Calculated properties

interstitial H in non-crystalline In-Zn oxide of metal ratio In:Zn = 1:3, averaged over O sites coordinated by 4 Zn; r2SCAN meta-GGA (remark: a learned potential made the glass; not checked against measurements); energy relative to the average O site (charge +1): -0.10 eV
AlCl/Rh(211), supercell area of 1.07 nm²; r²SCAN+rVV10//rev-vdW-DF2 (remark: not checked against measurements; at best metastable in rev-vdW-DF2; the slab's lower magnetic state isn't used); mean adsorption energy per adsorbate (negative if bound) (5.6 per nm²): -4.49 eV; mean adsorption energy per adsorbate (negative if bound) (14.1 per nm²): -3.56 eV
MoSe2 monolayer on a polar CuBiP2Se6 monolayer, 2×2 MoSe2 on the Cu-free side of a 1×1 polar layer, the latter strained to match with its dipole pointing away from the interface; rev-vdW-DF2 (remark: not checked against measurements); valence band offset (MoSe2's edge minus the polar layer's): 0.483 eV; valence band edge of MoSe2 relative to the vacuum below the polar layer: -5.188 eV
tetragonal (P42/nmc) HfO2 with Al on 12.5% of the cation sites and compensating vacancies on 3.12% of the O sites, with the dopants filling adjacent cation planes in turn, normal to the polar phase's a axis, fully relaxed Hf28Al4O62 supercell; r²SCAN+rVV10 (remark: the tetragonal cell is distorted, and is tetragonal only on average); density: 9.740 g/cm³
orthorhombic platinum monosilicide(001) surface [Pnma], outer planes as cut: Pt/Si/Si/Pt at depths of 0.0/0.7/1.7/2.3 Å, axes: 5.7 × 3.6 × 6.0 Å; RPBE//rev-vdW-DF2 (remark: not checked against measurements); surface energy: 1.66 J/m2
amorphous HfO2 with 6.7 F/nm², ligand transfer F* + BCl3 → Cl* + BFCl2, which hands Cl to a top Hf atom (originally bonded to 5 F and 1 O), 1.19 nm² supercell; transition-state theory on r²SCAN+rVV10 (remark: this method missed its lab check on barriers; a higher saddle may lie on the way; a lower path may exist; much of the barrier may be the way back from a partly reacted state; one patch of a glass that a learned potential made; the barrier may be largely the molecule's release from another site; the surface is metastable, as it has a lower form); log10 of the rate of crossing the barrier in s⁻¹ (from the gas at 1 Torr, per free site, 250 °C): 2.1; log10 of the rate of crossing the barrier in s⁻¹ (from the gas at 1 Torr, per free site, 350 °C): 2.0; log10 of the rate constant of crossing the barrier in s⁻¹ (from the adsorbed state, 150 °C): -0.7; log10 of the rate constant of crossing the barrier in s⁻¹ (from the adsorbed state, 250 °C): 2.1; log10 of the rate constant of crossing the barrier in s⁻¹ (from the adsorbed state, 350 °C): 4.0
elemental silicon [Fd-3m], ordered alloy formed by replacing 1 out of every 16 Si atoms with As, charge-neutral Si15As cell with F-43m symmetry, sheared on the (111) plane in the [11-2] direction, remaining stresses relaxed to zero; RPBE; true shear stress (at 42% shear strain): 6.88 GPa
amorphous InGaZnO4, O atom (bonded to 1 In and 2 Ga; 3.62 Å from the defect) at an O vacancy holding one H (charge -1; as H on metal; the missing O was bonded to 3 In and 1 Zn; nearest metals Zn at 1.6 Å, In at 2.0 Å, In at 2.3 Å, In at 2.5 Å and Ga at 3.6 Å); r2SCAN meta-GGA (remark: not checked against measurements; a learned potential made the glass; metals trap two of the electrons, and in HSE06 such forms are almost never as stable as charge +1; without the cell's charged background, about 0.2 eV higher per unit of positive charge; with the core hole its sign may differ); initial-state O 1s binding-energy shift (relative to its element's mean in the defect-free film): 0.30 eV; initial-state O 1s binding-energy shift (relative to the same atom without the defect): 0.20 eV
wurtzite ZnO [P63mc], Si on Zn's site, charge +2, C3v symmetry, local vibrational mode: the 2nd highest of 3, mainly a stretch of O-Si; HSE06 at r²SCAN's lattice (remark: its lab check passed, but had no case like this); harmonic wavenumber: 836 cm-1
gaseous TiBr4, name: titanium tetrabromide; ωB97M-V without VV10//ωB97X-D3(BJ) (remark: not checked against measurements); mean static electronic polarizability: 18.6 Å³
amorphous indium gallium zinc oxide with an atomic ratio of In:Ga:Zn = 4:1:1, Zn atom (bonded to 4 O; 3.62 Å from the defect) at an O vacancy (charge 0; the missing O was bonded to 2 In and 2 Ga; nearest metals Ga at 1.5 Å, Ga at 1.7 Å, In at 2.3 Å, In at 2.4 Å and Ga at 3.4 Å); LAK on r²SCAN geometries (remark: such values missed their lab check; a learned potential made the glass; the structure isn't a minimum in HSE06; the sign means little, as η is near 1); quadrupole coupling C_Q of ⁶⁷Zn: -24.8 MHz
non-crystalline ZrO2 layer over a non-crystalline Al2O3 underlayer, model's 4 O atoms bonded to three Zr and one Al in the amorphous ZrO2 in a stack; PBEsol on HSE06 geometries (remark: atoms' shifts narrowly missed their lab check; one small model of the interface); mean initial-state O 1s binding-energy shift (relative to the mean line inside the amorphous ZrO2): 0.14 eV; lowest initial-state O 1s binding-energy shift (relative to the mean line inside the amorphous ZrO2): 0.05 eV; highest initial-state O 1s binding-energy shift (relative to the mean line inside the amorphous ZrO2): 0.20 eV
amorphous indium gallium zinc oxide with an atomic ratio of In:Ga:Zn = 1:3:6, O atom (bonded to 1 In and 2 Zn; 2.76 Å from the defect) at interstitial H (charge +1; as a hydroxyl; nearest metals Ga at 2.3 Å, Zn at 2.5 Å, In at 2.6 Å, In at 2.9 Å and Ga at 2.9 Å); HSE06 on r²SCAN geometries (remark: such values missed their lab check; a learned potential made the glass); quadrupole coupling C_Q of ¹⁷O: 5.76 MHz
one F atom replacing one O atom in amorphous Ga-Zn oxide (Ga:Zn atomic ratio 1:1), O site originally coordinated by two Ga (1.83, 1.88 Å) and one Zn (1.99 Å), Fermi level at the CBM, referenced to ½F2 and ½O2; HSE06 (relaxed in HSE06) (remark: a learned potential made the glass; not checked against measurements; one site in one model); formation energy (charge +1): 0.35 eV
Ru(0001), with a quarter layer of O in hcp hollows (2×2), C atom (bonded to 2 C, and to 2 Ru of the surface; one of 2 alike) of intact adsorbed 3-hexyne, coverage 0.99 per nm²; r²SCAN+rVV10; shortest bond length C-C: 1.38 Å; longest bond length C-C: 1.50 Å; shortest bond length C-Ru (to the surface): 2.06 Å; longest bond length C-Ru (to the surface): 2.20 Å; height above the adsorbate-free surface's top heavy atom: 0.6 Å
C54 TiSi2 [Fddd], Ni on Ti's site; r2SCAN meta-GGA (remark: not checked against measurements); lowest principal value of the elastic dipole (positive if it expands the crystal): -7.6 eV; middle principal value of the elastic dipole (positive if it expands the crystal): -4.6 eV; highest principal value of the elastic dipole (positive if it expands the crystal): -2.5 eV
process e⁻ + IrCl(OH) → IrCl + OH⁻ (dissociative attachment, gas phase); PBE0-D3(BJ)//ωB97X-D3(BJ) (remark: not checked against measurements); thermochemical threshold energy at 0 K: 2.22 eV
bare Ru(0001) surface versus a methylated amorphous SiO2 surface used to model SiOCH, with 2.8 Si-CH3 and 1.4 OH per nm², initial uptake of (2,4-dimethylpentadienyl)(ethylcyclopentadienyl)ruthenium after the inhibitor acetic acid (100 Pa; a layer with a one-molecule gap in each cell wherever it stays, which leaves SiOCH with none), under 10 Pa of precursor; transition-state theory on rev-vdW-DF2//r²SCAN+rVV10 (no better than guessing on published processes) (remark: this method missed its lab check on sticking probabilities; first steps on ideal surfaces, not a film's selectivity; one patch of a glass that a learned potential made; the slab may have a lower form; this approach missed its lab check on selectivity; uptake on Ru(0001) is rough; uptake on SiOCH may be too low); log10 of the uptake rate on Ru(0001) over that on SiOCH (250 °C): -6.2; log10 of the uptake rate on Ru(0001) over that on SiOCH (350 °C): -5.4
amorphous Si3N4, surface groups: 4.3 NH2/nm² + 4.3 NH/nm², reaction N-H* + SiMe3(NHSiMe3) → N-SiMe3* + SiMe3(NH2) (SiMe3(NHSiMe3) = hexamethyldisilazane), surface cell area 1.16 nm²; r²SCAN+rVV10 (remark: one patch of a glass that a learned potential made; the slab has a lower form); H-N distance at the transition state (a bond that the reaction forms): 1.46 Å; Si-N distance at the transition state (a bond that the reaction forms): 1.92 Å; N-H distance at the transition state (a bond that the reaction breaks): 1.15 Å; Si-N distance at the transition state (a bond that the reaction breaks): 2.15 Å; lower bound on the transition state's imaginary frequency: 637 cm-1; zero-point correction to the transition-state energy (relative to the separated reactants): -0.04 eV
neutral Ca atom interacting with a neutral Au atom in vacuum, lowest potential curve found, separated-atom asymptote set to zero; scalar-relativistic PBE0 (remark: not checked against measurements); interaction energy (0.3 Å apart): 9000.5 eV; interaction energy (0.35 Å apart): 6046.1 eV; interaction energy (0.4 Å apart): 4168.1 eV; interaction energy (0.45 Å apart): 2943.6 eV; interaction energy (0.5 Å apart): 2134.3 eV; interaction energy (0.6 Å apart): 1198.0 eV
aqueous oxidation of the Si-Si bond of SiF-Si across the dimer of a nine-atom cage cut from Si(100) and capped with H (a cluster model of silicon) by H2O2, 3 extra explicit H2O, [etchant] = 1 M, multistep oxidation pathway; LC-ωPBE-D3(BJ)/SMD//B3LYP-D4 (remark: this method missed its lab check); Gibbs energy of the reactant complex relative to the separated reactants (25 °C): 32.3 kJ/mol; Gibbs energy of the intermediate relative to the separated reactants (adduct, 25 °C): 81.6 kJ/mol; Gibbs energy of the second transition state relative to the separated reactants (Si-O forms, Si-Si breaks, O-O breaks and 2 H transfers, 25 °C): 105.5 kJ/mol; Gibbs energy of the product complex relative to the separated reactants (25 °C): -473.5 kJ/mol
H2PO4⁻-promoted Si–O bond hydrolysis of the SiO2 cluster model Si(OH)2F-OSi(OH)3 in water, with 3 extra explicit water molecules and 1 M etchant, via an associative route; r²SCAN-D4/SMD//B3LYP-D4 (remark: this method missed its lab check); Gibbs energy of the product complex relative to the separated reactants (25 °C): -13.5 kJ/mol
the reaction CH2CHCHCO* → CH2CHCH* + CO* on Ir(211); harmonic transition-state theory on RPBE//rev-vdW-DF2 (remark: the saddle is mainly another motion than the bond's breaking); log10 of the forward rate constant in s⁻¹ (200 °C): 8.4; log10 of the forward rate constant in s⁻¹ (300 °C): 9.0; log10 of the forward rate constant in s⁻¹ (400 °C): 9.5; log10 of the backward rate constant in s⁻¹ (300 °C, per site at unit coverages): -1.3; log10 of the reaction probability per collision from the gas (300 °C): 0.0
non-crystalline Al2O3 layer over a non-crystalline InGa3Zn2O8 underlayer, Ga atom (bonded to 4 O at 1.86 to 1.93 Å; 2.0 Å from the defect's centre; 0.9 Å into the amorphous Al2O3 from the interface) at an O vacancy with added 2 H (charge +2; 0.9 Å into the amorphous InGa3Zn2O8 from the interface) in a stack; HSE06 ΔSCF (remark: atoms' shifts narrowly missed their lab check; one small model of the interface; includes a wider rearrangement of the stack); core-level Ga 2p binding-energy shift (relative to the same atom without the defect): 0.27 eV
Au2HfAl [Fm-3m], r2SCAN structure; HSE06 + Boltzmann transport with a constant mean free path (remark: the same calculation in r2SCAN missed its lab check; the lattice has imaginary phonons at 295 K in one or more functionals); apparent carrier density from the size of the mean Hall coefficient at 295 K: 1.51 ×10²² cm⁻³; Hall mobility at 295 K per nm of mean free path: 3.03 cm²/(V s)
gas-phase dissociative electron attachment e⁻ + AlH3(NCMe) → AlH2(NCMe)⁻ + H, NCMe: acetonitrile; B2GP-PLYP-D3(BJ)//ωB97X-D3(BJ) (remark: not checked against measurements); thermochemical threshold energy at 0 K: 2.66 eV
gas-phase Si2H6 activation by Rh(acac)(cod) leading to the oxidative addition product Rh(SiH3)2(acac)(cod), acac: acetylacetonate, cod: 1,5-cyclooctadiene; ωB97X-D3(BJ); Hirshfeld charge on the Rh in the product: 0.28 e
gas-phase reaction Al(C2H5)2Cl → Al(C2H5)Cl + C2H5; a collision-limit estimate on r²SCAN-D4//PBE0-D3(BJ) with Lindemann falloff (remark: not checked against measurements); log10 of an upper bound on the rate constant in s⁻¹ (300 °C, in 100 Pa of N2): -6.3
single Mn adatom on monolayer h-BN, unreacted on the surface; r²SCAN+rVV10 (remark: this method missed its lab check); binding energy against the free atom (positive if bound): 0.17 eV
electron-induced loss of a singly charged iodine cation from gas-phase BBrI2 leaving neutral BBrI and 2 free electrons; PBE0-D3(BJ)//ωB97X-D3(BJ) (remark: not checked against measurements); thermochemical threshold energy at 0 K: 13.72 eV
cubic carborundum [F-43m], 1/2[1-10](111) slip, slip between the closely spaced atomic planes (glide set); r2SCAN meta-GGA (remark: not checked against measurements); unstable stacking fault energy (relaxed only along the normal): 9350 mJ/m²; fraction of the slip at the energy's maximum (relaxed only along the normal): 0.5; greatest restoring stress (relaxed only along the normal): 114.38 GPa
one Ni atom on free-standing graphene with a single C vacancy whose 3 rim atoms are replaced by N; rev-vdW-DF2 on r²SCAN+rVV10 geometries (remark: the same calculation in r2SCAN+rVV10 missed its lab check); binding energy (at its deepest site, against the free atom, positive if bound): 4.52 eV; energy relative to the free atom (at the transition state for passing through): -3.53 eV; energy relative to an adatom on the pristine sheet (at its deepest site): -3.01 eV; energy relative to an adatom on the pristine sheet (at the transition state for passing through): -2.02 eV